Simulation summary

| formula | symmetry | system | method | remark | heat of formation [eV/atom] |
|---|---|---|---|---|---|
| NaPrRuH6 | P4/nmm, No. 129 | - | PET-OMat-S (machine-learned potential) | - | -0.47 |
| Pd4InSn2Sb | I4/mmm, No. 139 | - | DFT-r2SCAN | - | -0.24 |
| Ga8Te5Se3 | Pm, No. 6 | Pm ordering, 36% unlike pairs | PET-OMat-S+D3(BJ) (machine-learned potential) | - | -0.38 |
| Mg2ZnAl | P4mm, No. 99 | - | DFT-HSE06 | doubtful: it includes the strain energy of another functional's geometry | 0.00 |
| CaWS4 | P2/c, No. 13 | - | DFT-HSE06 | - | -0.91 |
| Sc2In2SbTe3 | Imm2, No. 44 | - | DFT-PBEsol | - | -0.66 |
| Cd2SnGeAs2Sb2 | P1 | - | DFT-r2SCAN | - | -0.10 |
| Al7P5As2 | R3m, No. 160 | - | DFT-r2SCAN | - | -0.71 |
| Y2SO6 | I-42m, No. 121 | - | DFT-HSE06 | - | -2.87 |
| Zn2TiTe4 | I-42m | - | DFT (LDA) | - | -0.24 |
| RaPb2P2 | P-3m1 | - | r2SCAN+rVV10 | doubtful: it includes the strain energy of another functional's geometry | -0.40 |
| LiFeSe2 | I41/amd, No. 141 | - | DFT-PBEsol | - | -0.50 |